Within r²SCAN, a (301) slab of Ag<sub>2</sub>CdGeO<sub>4</sub> (space group No. 82) (terminated by half a layer of O over Ag, O and Cd and, on the other side, terminated by O over half a layer of O and Ag) is found to have a mean surface energy γ of 0.71 J m-2 and a tensile surface stress averaged over both faces and all in-plane directions of 0.3 N/m.

A (101) slab of intermetallic CaCu<sub>4</sub>Al<sub>8</sub> (space group No. 139) (terminated by half a layer of Al over Al and Cu<sub>2</sub>Al<sub>2</sub> and, on the other side, terminated by half a layer of Al over CaCu<sub>2</sub>Al<sub>2</sub>) was studied in r²SCAN, where its mean surface energy γ equals 1.26 J m-2 and its tensile surface stress averaged over both faces and all in-plane directions equals 1.5 N/m.

The (111) surface of half-Heusler VRuSb (space group F-43m) (ending in Sb over Ru and, on the other side, ending in V over Ru) was studied in r²SCAN, where its mean surface energy γ equals 1.87 J m-2 and its tensile surface stress averaged over both faces and all in-plane directions equals 0.2 N/m.

Within r²SCAN, a (101) slab of MgZr<sub>3</sub>N<sub>4</sub> (magnesium zirconium nitride) (space group No. 139) (terminated by ZrN over MgN and, on the other side, terminated by ZrN over ZrN and MgN) is found to have a mean surface energy γ of 2.29 J m-2 and a tensile surface stress averaged over both faces and all in-plane directions of 2.0 N/m.

Within r²SCAN, a (011) slab of intermetallic Hf<sub>2</sub>TiIr<sub>2</sub>In<sub>3</sub> (space group No. 38) (terminated by half a layer of HfIn over In) is found to have a mean surface energy γ of 1.66 J m-2 and a tensile surface stress averaged over both faces and all in-plane directions of 1.9 N/m.

Within r²SCAN, a (100) slab of C15 HfMo<sub>2</sub> (terminated by Hf over 2 Mo and, on the other side, terminated by 2 Mo over Hf) is found to have a mean surface energy γ of 3.05 J m-2 and a tensile surface stress averaged over both faces and all in-plane directions of 2.6 N/m.

A (001) slab of BaCoMnO<sub>5</sub>Y (space group No. 6) (terminated by Ba over O and, on the other side, terminated by Co over 2 O) was studied in r²SCAN, where its mean surface energy γ equals 0.86 J m-2 and its tensile surface stress averaged over both faces and all in-plane directions equals 1.7 N/m.

Within r²SCAN, the (0001) surface of Ba2Sr3InAl5 (space group P-6m2) (ending in half a plane of Ba over Al and, on the other side, ending in half a plane of Ba over SrIn) is found to have a mean surface energy γ of 0.58 J m-2 and a tensile surface stress averaged over both faces and all in-plane directions of 0.6 N/m.

A (11-20) slab of BaSr<sub>2</sub>Y<sub>6</sub>O<sub>12</sub> (barium strontium yttrium oxide) (space group No. 174) (terminated by half a layer of BaSr<sub>2</sub> over 2 O and O) was studied in r²SCAN, where its mean surface energy γ equals 1.04 J m-2, its energy of occupied surface states above the valence band maximum equals 0.24 eV, its onset of empty surface states below the bulk CB edge equals 0.65 eV and its tensile surface stress averaged over both faces and all in-plane directions equals 0.9 N/m.

Within r²SCAN, a (0001) slab of L11 AgPt (space group No. 166) (terminated by Pt over Ag and, on the other side, terminated by Ag over Pt) is found to have a mean surface energy γ of 1.29 J m-2 and a tensile surface stress averaged over both faces and all in-plane directions of 2.9 N/m.

A (001) slab of ordered Mg<sub>0.5</sub>Zn<sub>1.5</sub>Hf (space group No. 123) (terminated by Mg over Zn and, on the other side, terminated by Zn over Hf, Zn and Hf) was studied in r²SCAN, where its mean surface energy γ equals 0.98 J m-2 and its tensile surface stress averaged over both faces and all in-plane directions equals -0.1 N/m.

A (100) slab of AuCu3-type In<sub>3</sub>Sc (terminated by 2 In over ScIn and, on the other side, terminated by ScIn over 2 In) was studied in r²SCAN, where its mean surface energy γ equals 0.79 J m-2 and its tensile surface stress averaged over both faces and all in-plane directions equals 2.2 N/m.

Within r²SCAN, the (111) surface of HfNiCuIn (space group F-43m) (ending in In over Ni and, on the other side, ending in Cu over Hf) is found to have a mean surface energy γ of 1.87 J m-2 and a tensile surface stress averaged over both faces and all in-plane directions of 1.6 N/m.

A (001) slab of intermetallic Ni<sub>5</sub>Zn<sub>2</sub>Al (space group No. 139) (terminated by 2 Zn over 2 Ni and, on the other side, terminated by 2 Ni over NiAl) was studied in r²SCAN, where its mean surface energy γ equals 2.11 J m-2 and its tensile surface stress averaged over both faces and all in-plane directions equals 2.3 N/m.

The (110) surface of Hf3GeO8 (space group P-43m) (ending in 2 O over 2 Hf and, on the other side, ending in HfGeO4 over 2 O) was studied in r²SCAN, where its mean surface energy γ equals 1.84 J m-2, its energy of occupied surface states above the valence band maximum equals 0.95 eV, its onset of empty surface states below the bulk CB edge equals 0.41 eV and its tensile surface stress averaged over both faces and all in-plane directions equals 0.6 N/m.

A (11-23) slab of LaIr<sub>3</sub>Si<sub>7</sub> (lanthanum iridium silicide) (space group No. 167) (terminated by La over Si and, on the other side, terminated by Si over Si and 2 Si) was studied in r²SCAN, where its mean surface energy γ equals 1.37 J m-2 and its tensile surface stress averaged over both faces and all in-plane directions equals 2.8 N/m.

Within r²SCAN, a (110) slab of intermetallic Sc<sub>3</sub>In (space group No. 221) (terminated by ScIn over 2 Sc and, on the other side, terminated by 2 Sc over ScIn) is found to have a mean surface energy γ of 1.46 J m-2 and a tensile surface stress averaged over both faces and all in-plane directions of 1.0 N/m.

A (100) slab of intermetallic UFeGa<sub>5</sub> (space group No. 123) (terminated by 3 Ga over UFeGa<sub>2</sub> and, on the other side, terminated by UFeGa<sub>2</sub> over 3 Ga) was studied in r²SCAN, where its mean surface energy γ equals 1.57 J m-2 and its tensile surface stress averaged over both faces and all in-plane directions equals 2.1 N/m.

A (001) slab of Ca<sub>2</sub>Mg<sub>2</sub>In<sub>2</sub>N (calcium magnesium indium nitride) (space group No. 141) (terminated by Mg over In and, on the other side, terminated by Ca<sub>2</sub>N over Mg) was studied in r²SCAN, where its mean surface energy γ equals 1.00 J m-2 and its tensile surface stress averaged over both faces and all in-plane directions equals 1.2 N/m.

Within r²SCAN, the (100) surface of Co3CuN (space group Pm-3m) (ending in Co2N over CoCu and, on the other side, ending in CoCu over Co2N) is found to have a mean surface energy γ of 2.02 J m-2 and a tensile surface stress averaged over both faces and all in-plane directions of 3.0 N/m.

A (110) slab of ordered CdTe<sub>0.25</sub>Se<sub>0.75</sub> (space group No. 215) (terminated by Cd<sub>2</sub>TeSe over Cd<sub>2</sub>Se<sub>2</sub> and, on the other side, terminated by Cd<sub>2</sub>Se<sub>2</sub> over Cd<sub>2</sub>TeSe) was studied in r²SCAN+rVV10, where its mean surface energy γ equals 0.43 J m-2 and its tensile surface stress averaged over both faces and all in-plane directions equals 0.3 N/m.

A (10-11) slab of Sc<sub>4</sub>InN<sub>3</sub> (scandium indium nitride) (space group No. 194) (terminated by Sc over N (out of ScN), In, Sc, Sc, Sc, N, N, ScN, Sc, In, N and Sc and, on the other side, terminated by In over Sc, Sc, N, ScN, In, N, Sc, Sc, Sc (out of ScN), Sc, N, N, N and ScN) was studied in r²SCAN, where its mean surface energy γ equals 1.58 J m-2 and its tensile surface stress averaged over both faces and all in-plane directions equals 2.7 N/m.

Within r²SCAN, a (100) slab of Sr<sub>8</sub>Mn<sub>2</sub>FeN<sub>8</sub> (strontium manganese iron nitride) (space group No. 12) (terminated by half a layer of Sr over N and Sr and, on the other side, terminated by half a layer of Sr over SrN) is found to have a mean surface energy γ of 0.93 J m-2 and a tensile surface stress averaged over both faces and all in-plane directions of 0.5 N/m.

A (110) slab of CrB-type tantalum monoboride (terminated by B over B and, on the other side, terminated by Ta over Ta) was studied in r²SCAN, where its mean surface energy γ equals 4.12 J m-2 and its tensile surface stress averaged over both faces and all in-plane directions equals 3.1 N/m.